First-principles data

SnGe2Si7 (Imm2), neutral Si_Ge (next to 2 Si and 2 Sn), 50-atom supercell, referenced to the pure elements by r2SCAN -> defect formation energy 0.06 eV